Simulation summary

At the DFT-PBEsol level, rhombohedral ruthenium zirconium tantalum nitride (RuZrTaN₂) (R3m, No. 160) shows a density of states within about 0.2 eV of the Fermi energy of 0.561 states/eV per atom.
At the BEEF-vdW level, tetragonal niobium germanide (Nb₂Ge) (I4/mcm, No. 140) shows a density of states within about 0.2 eV of the Fermi energy of 0.704 states/eV per atom.